{"formula": "gaseous SiF4", "case": "name: silicon tetrafluoride", "xc": "r2SCAN-D4//ωB97X-D3(BJ)", "remark": "not checked against measurements; the ion is at best metastable", "negative-ion vertical detachment energy [eV]": 2.31}